Calculated properties

1. amorphous Ga-Zn oxide (Ga:Zn = 5:1), Ga atom (bonded to 5 O; 2.52 Å from the defect) at interstitial H (charge -1; as a hydroxyl; nearest metals Ga at 2.2 Å, Zn at 2.5 Å, Ga at 2.5 Å, Ga at 2.7 Å and Ga at 3.1 Å): r2SCAN (remark: such values missed their lab check; a learned potential made the glass; metals trap two of the electrons; includes a lasting rearrangement of the glass) quadrupole coupling C_Q of ⁷¹Ga -22.4 MHz, field-gradient asymmetry η 0.27
2. Ir(acac)3* ⟶ Ir(acac)2* + acac* over Ir(111) at a precoverage of 3.1 C$_{2}$H$_{5}$ nm⁻², 1.61 nm² cell, acac: acetylacetonate: harmonic transition-state theory on RPBE//rev-vdW-DF2 (remark: any barrier to entering the layer is left out; DFT didn't follow the whole path; may be too fast, as any rise to the separated fragments isn't counted) log10 of the reaction probability per collision from the gas (300 °C, if the layer doesn't block it) -55.4
3. gas-phase ligand exchange between RuOF$_{4}$ and SiCl$_{4}$ to form RuOClF$_{3}$ and SiCl$_{3}$F: ωB97M-V//ωB97X-D3(BJ) Eckart tunneling factor at the highest transition state (100 °C) 1, Eckart tunneling factor at the highest transition state (200 °C) 1, Eckart tunneling factor at the highest transition state (300 °C) 1, Eckart tunneling factor at the highest transition state (400 °C) 1
4. hexagonal gallium nitride, Sn–Ca complex (Sn$_{\mathrm{Ga}}$–Ca$_{\mathrm{Ga}}$), charge +1, spin 1/2, about C1 symmetry, nucleus: Ga with 4 N at 1.93 to 1.95 Å, 4.65 Å from the atom with the most spin: HSE06 (remark: the isotropic part lacks core polarization) isotropic ⁶⁹Ga hyperfine coupling a -8.76 MHz, axial ⁶⁹Ga hyperfine coupling b (A∥ = a + 2b) 3.19 MHz
5. rhombohedral perovskite lanthanum aluminate, Sr–F complex (Sr$_{\mathrm{La}}$–F$_{\mathrm{O}}$), charge 0, atom: O with 2 Al at 1.89 Å, 3 La at 2.57 to 2.76 Å and 1 Sr at 2.61 Å, 2.6 Å from the defect: r2SCAN ΔSCF (remark: such values missed their lab check) core-level O 1s binding-energy shift (relative to the perfect crystal) -0.08 eV, initial-state part of the O 1s shift (relative to the perfect crystal) -0.16 eV, final-state (screening) part of the O 1s shift (relative to the perfect crystal) 0.08 eV
6. MgO (Fm-3m), C on O's site, net spin 3 μB at charge +1 and 2 μB at charge 0: r2SCAN (remark: the carrier changes its orbital on the way; from an extrapolated curve; such barriers missed their lab check, and real ones can be far lower) classical capture barrier from the configuration-coordinate curves (electron capture at charge +1) 1.54 eV
7. amorphous gallium-zinc oxide (1:1 Ga:Zn), O atom (neighbours Ga at 1.82 Å (which has 4 O), Zn at 1.89 Å (3 O), Ga at 1.89 Å (4 O); 2.89 Å from the defect) at an O vacancy (charge +2; the missing O was bonded to 2 Ga and 2 Zn; nearest metals Ga at 1.9 Å, Zn at 2.2 Å, Zn at 2.3 Å, Ga at 3.3 Å and Zn at 3.6 Å): LAK with a full core hole on r2SCAN geometries (remark: such values missed their lab check; a learned potential made the glass; includes a lasting rearrangement of the glass) shift of the onset of the O K-edge absorption (relative to the same atom without the defect) -0.11 eV, shift of the centroid of the O K-edge absorption (relative to the same atom without the defect) -0.23 eV
8. o-hafnium oxide (#29), Ta-on-Hf substitution, charge -2, spin 1/2, about C1 symmetry, nucleus: Hf with 7 O at 2.05 to 2.44 Å, 3.09 Å from the atom with the most spin: DD-PBE0 on HSE06 geometries (remark: this charge is never the stable one; the electron may be partly the host's own) net spin on the atom (in its Voronoi cell) 0.074 electrons
9. Pd in place of one Si atom in the top plane of the Si-terminated Mo3Si(110) surface: RPBE on rescaled rev-vdW-DF2 geometries (remark: the same calculation in rev-vdW-DF2 missed its lab check on pure metals) substitution energy (Pd taken from solid Pd, Si returned to solid Si) 1.19 eV, segregation energy (from the like site 3.2 Å deep, negative if this site is favored) -0.19 eV
10. non-crystalline In–Ga–Zn oxide with [In]:[Ga]:[Zn] = 10:1:1, O atom (bonded to 4 In; 3.69 Å from the defect) at an O vacancy (charge +2; the missing O was bonded to 4 In; nearest metals In at 2.1 Å, In at 2.2 Å, In at 2.5 Å, In at 2.6 Å and Zn at 3.4 Å): HSE06 on r2SCAN geometries (remark: such values missed their lab check; a learned potential made the glass) quadrupole coupling C_Q of ¹⁷O 2.02 MHz
11. low-cristobalite SiO$_{2}$ (101) facet terminated by single silanols at 4.9/nm², N atom (in C9H16HfN2; bonded to 2 C and Hf; accepting an H bond from O) of the adsorbed product of the step O-Hf(C5H5)(NMe2)2* + H → O-Hf(C5H5)(NMe2)(NMeCH2)* + H2 (earlier: HfCp(NMe2)3 binds at O-H and loses NMe2 as HNMe2), surface coverage 0.61 nm⁻²: PBEsol ΔSCF on r2SCAN+rVV10 geometries (remark: not checked against measurements; the product may have lower forms) core-level N 1s binding-energy shift (relative to N bonded to 2 C and Hf in gaseous HfCp(NMe2)3, a mean over 3 such atoms) 0.60 eV
12. gallium antimonide-I, H–H complex (H$_{\mathrm{i}}$–H$_{\mathrm{i}}$), charge 0, C1 but nearly Cs symmetry, local vibrational mode: the 3rd highest of 4, mainly a rattling of the whole H2 molecule: RPBE at r2SCAN's lattice harmonic wavenumber (64-site cell, one k-point) 602 cm-1
13. dicobalt silicide (#62), randomly distributed Si vacancies, 3.1 defects per 100 total sites or 9% of Si sites, initial moments parallel, no phonons, isotropic average, spin-up and spin-down conductivities summed: r2SCAN + Kubo-Greenwood on PBEsol geometries (remark: may be somewhat high, as the method gives the perfect crystal a resistivity too; spin mixing could raise it; unreliable and perhaps mostly an artifact, as the method gives even the perfect crystal a sizable resistivity; the host has few or slow carriers, so it may be off severalfold; any ferromagnetism of this host is weak, and may not be real; this functional tends to overestimate metals' moments) residual resistivity 78.1 μΩ cm, residual resistivity per defect concentration 25 μΩ cm per % of sites
14. hydroxylated wurtzite ZnO(0001) surface with 5.6 OH per nm² in bridge sites, surface O atom (bonded to H and Zn, and to In of the adsorbate; donating an H bond to O; 0.6 Å above the adsorbate-free surface's top heavy atom) beside the adsorbed product of the step O-H* + In(NMe2)3 → O-In(NMe2)2* + HNMe2, surface coverage 0.92 nm⁻²: r2SCAN on r2SCAN+rVV10 geometries (remark: the slab has an unscreened polarization field; the product may have lower forms) Bader charge of O (ground state) -1.33 e, Bader charge of O (with the core hole, counting its charge) -0.88 e
15. interstitial C near the interface of Al2O3 on 4H-SiC(0001), 3.1 Å into the amorphous Al2O3 from interface 1, the Si face, (0001), of 4H-SiC against Al2O3, bonded to 1 Al + 2 O at charge +2, bonded to 4 Al at charge -4: TASK (remark: one site in one model; its depth differs with its charge; the same calculation in HSE06 missed its lab check) effective correlation energy U (charge +1) -0.29 eV, effective correlation energy U (charge 0) 1.07 eV
16. Sn ad-cluster of 5 atoms on Ag(111), most stable cluster geometry obtained, surface reaction not included: RPBE (remark: the same calculation in r2SCAN+rVV10 missed its lab check) binding energy per atom against isolated adatoms (positive if bound) 0.61 eV, energy to detach one atom as an isolated adatom 0.71 eV, binding energy per atom against free atoms (positive if bound) 2.85 eV, energy to split into adsorbed clusters of 3 and 2 atoms 0.73 eV
17. the gas-phase insertion Ta(CH3)3Cl2 + SiCl2 → Ta(SiCl3)(CH3)3Cl: r2SCAN-D4//ωB97X-D3(BJ) (remark: the same calculation in ωB97M-V missed its lab check on transition metals' reaction enthalpies) reaction enthalpy at 298 K -86.1 kJ/mol
18. ditungsten nitride (#141), unsupported Ø 0.57 nm nanowire with [100] axial orientation, made, W$_{6}$N$_{3}$ per period, 9 atoms in total: r2SCAN (remark: partly reconstructed from the ideal cut; magnetic here, unlike the bulk, perhaps spuriously) largest atomic magnetic moment 0.23 μB, lowest atomic magnetic moment (negative if opposed to the largest) -0.12 μB, net sum of the atomic magnetic moments (per 9-atom cell) 0.51 μB
19. monoclinic ZrO2 (P21/c), Co on Zr's site, charge -2, spin 3/2, about C1 symmetry, nucleus: O with 2 Zr at 1.99 to 2.01 Å and 1 Co at 2.16 Å, 2.16 Å from the atom with the most spin: HSE06 net p spin on the atom (in its PAW sphere) 0.030 electrons
20. decomposition of adsorbed SiH$_{2}$Cl$_{2}$ to adsorbed SiHCl$_{2}$ and adsorbed H on silicon-terminated C54 TiSi$_{2}$(111) with 15.4 preadsorbed fluorine atoms per square nanometer, slab cell with a surface area of 1.36 nm²: rev-vdW-DF2 (remark: this method missed its lab check on clean surfaces' barriers; the surface itself rearranges; the layer rearranges into a lower form than its reference; the layer has a lower arrangement that the search missed; counts from the reactant's rearranged layer; may include a further rebuilding of the surface) activation barrier from the adsorbed reactant 1.46 eV
21. interstitial H in amorphous Sn-Zn oxide (Sn:Zn = 1:2), charge -1, as a hydroxyl whose O is bonded to Sn at 2.11 Å, Sn at 2.15 Å, Zn at 2.23 Å, with the next O 1.5 Å from H: r2SCAN (remark: a learned potential made the glass; this method's wavenumbers just missed their lab check) harmonic O-H stretch wavenumber 2471 cm-1, O-H bond length 1.030 Å, Bader charge of H 0.64 e
22. α-Al$_{2}$O$_{3}$(0001) hydroxylated to 15.3 bridging OH/nm², reaction O-H* + AlHMe2 → O-AlMe2* + H2 (first ligand exchange), A$_{cell}$ = 1.37 nm²: r2SCAN+rVV10 (remark: other bonds change too) length of the new Al-O bond in the product 1.77 Å
23. gaseous Ga(NH2)(NHtBu)2⁺, doublet, cation of: amidobis(tert-butylamido)gallium: ωB97X-D3(BJ) zero-point energy 8.227 eV
24. 4H-silicon carbide, P–P complex (P$_{\mathrm{Si}}$–P$_{\mathrm{C}}$), hexagonal C site plus cubic (k) Si site, M(q = +1) = 1 μ_B, M(q = 0) = 0 μ_B: HISS + one-dimensional multiphonon theory with HSE06 coupling (remark: one charge is never the lowest (negative U); from an extrapolated curve; near or past the s-wave limit, so it only shows fast capture; such values missed their lab check badly, and real capture can be far faster) direct multiphonon capture cross-section at 300 K (electron capture at charge +1) 1.8e-13 cm²
25. zircon-type hafnium silicate, N-on-O substitution, total magnetization (μB): 0 for q = +5, 1 for q = +4, metastable minimum for q = +4: HSE06 (remark: it has rearranged away from the named sites; the same atoms are lower as another defect; a lower electronic state was found; an unsure charge correction; one vibration describes it poorly; such barriers missed their lab check, and real ones can be far lower) classical capture barrier from the configuration-coordinate curves (hole capture at charge +4) 1.26 eV
26. non-crystalline In–Ga–Zn oxide with [In]:[Ga]:[Zn] = 2:3:1, H atom (neighbours Ga at 1.54 Å (which has 3 O); nearest O at 2.64 and 2.77 Å) at an O vacancy with one H 2.3 Å away (charge 0; as H on metal; the missing O was bonded to 2 Ga and 1 Zn; the metals nearest to the vacant site are Ga at 1.6 Å, Zn at 2.6 Å, Ga at 2.9 Å, Zn at 3.4 Å and Ga at 3.4 Å): HSE06 on r2SCAN geometries (remark: not checked against measurements; a learned potential made the glass; this form is never the stable one in HSE06) isotropic ¹H hyperfine coupling 29.1 MHz, principal ¹H hyperfine value (smallest in size) 25.2 MHz, principal ¹H hyperfine value (middle in size) 26.3 MHz, principal ¹H hyperfine value (largest in size) 35.9 MHz
27. hexagonal La2O3 (P-3m1), F on O's site next to Zr on La's site, charge +1, spin 1/2, on the O site with 6 La at a mean 2.73 Å, about C1 symmetry, nucleus: La with 7 O at 2.34 to 2.78 Å, 6.39 Å from the atom with the most spin: r2SCAN on HSE06 geometries (remark: hardly checked against measurements for such a metal; the isotropic part lacks core polarization) isotropic ¹³⁹La hyperfine coupling a 12.6 MHz, axial ¹³⁹La hyperfine coupling b (A∥ = a + 2b) -0.28 MHz
28. amorphous indium-zinc oxide (1:3 In:Zn), O atom (bonded to 1 In and 3 Zn; 3.09 Å from the defect) at an O vacancy with one H 4.1 Å away (charge -1; as H on metal; the missing O was bonded to 1 In and 3 Zn; the metals nearest to the vacant site are In at 1.4 Å, Zn at 1.8 Å, Zn at 2.1 Å, Zn at 2.7 Å and Zn at 3.3 Å): HSE06 on r2SCAN geometries (remark: such values missed their lab check; a learned potential made the glass; it may ionize in a larger cell; metals trap two of the electrons, and in HSE06 such forms are almost never as stable as charge +1) quadrupole coupling C_Q of ¹⁷O -2.81 MHz
29. zinc-blende SiGe (F-43m), B on Ge's site next to P on Ge's site, an ordered alloy, charge 0, Cs symmetry, local vibrational mode: the highest of 10: r2SCAN share of the mode's kinetic energy (on the defect's B) 0.81, share of the mode's kinetic energy (on a Si 2.10 Å from the defect's B, the higher in share of 2 such) 0.09, share of the mode's kinetic energy (on a Si 2.10 Å from the defect's B, the lower in share of 2 such) 0.09, angle of the motion from a ⟨110⟩ direction (for the defect's B) 0 degrees
30. As vacancy with added O near the Al$_{2}$O$_{3}$/As-terminated GaAs(001) interface, in the GaAs, 0.7 Å away from interface 1 with Al$_{2}$O$_{3}$, top (001) face, arsenic termination: r2SCAN (remark: one site in one model; the defect moves or rebonds away from this site; includes a wider rearrangement of the stack; not checked against measurements) binding energy (positive if bound) relative to a free O atom (charge +1 before and after) 8.53 eV, binding energy (positive if bound) relative to a free O atom (charge 0 before and after) 7.78 eV, binding energy (positive if bound) relative to a free O atom (Fermi level at the VBM of GaAs) 8.31 eV
31. amorphous Ga2O3, Ga atom (neighbours O at 1.81, 1.85, 1.91 and 1.92 Å; nearest metal Ga at 2.91 Å; 3.85 Å from the defect) at an O vacancy (charge +2; the missing O was bonded to 3 Ga; nearest metals Ga at 1.9 Å, Ga at 2.4 Å, Ga at 2.7 Å, Ga at 3.0 Å and Ga at 3.2 Å): LAK ΔSCF on r2SCAN geometries (remark: not checked against measurements; a learned potential made the glass; without the cell's charged background, about 0.2 eV higher per unit of positive charge) core-level Ga 2p binding-energy shift (relative to its element's mean in the defect-free film) 0.17 eV
32. reaction MoO2(acac)2* → MoO2(acac)* + acac* on Mo(321) precovered with 7.8 O per nm², 1.67 nm² cell, acac: acetylacetonate: rev-vdW-DF2 (remark: DFT didn't follow the whole path) Mo-O distance in the transition state (breaking bond) 2.06 Å, magnitude of the transition state's imaginary frequency (rigid slab) 116 cm-1, net Bader charge on the adsorbate in the transition state -1.68 e, zero-point correction to the forward barrier -0.05 eV